Crystal & Functional & Result \\
\hline
CH3Cl & Quantum ESPRESSO (B86bPBE-XDM) & crystal lattice energy 33.0 kJ/mol; volume per mole 35.6 cm³/mol; theoretical density 1.42 g/cc \\
GeH$_2$I(CH$_3$) & our DFT code (PBE-D3) & crystal lattice energy 60.7 kJ/mol; volume per mole 70.5 cm³/mol; theoretical density 3.07 g/cc \\
SiHCl(CN)$_2$ & VASP (PBE-MBD) & crystal lattice energy 83.6 kJ/mol; volume per mole 78.0 cm³/mol \\
SiH$_2$BrI & VASP (PBE-MBD) & crystal lattice energy 46.3 kJ/mol; volume per mole 74.0 cm³/mol; theoretical density 3.20 g/cc \\
CH$_3$(CN) & VASP (vdW-DF2) & crystal lattice energy 56.8 kJ/mol; volume per mole 38.1 cm³/mol; theoretical density 1.08 g/cc \\
CF2(CN)2 & VASP (PBE-MBD) & crystal lattice energy 37.2 kJ/mol; theoretical density 1.54 g/cc \\
CCl(CH$_3$)(CN)$_2$ & VASP (PBE-MBD) & crystal lattice energy 59.9 kJ/mol; volume per mole 85.4 cm³/mol \\
CBr2(CN)2 & our DFT code (rVV10) & crystal lattice energy 85.1 kJ/mol; volume per mole 85.0 cm³/mol \\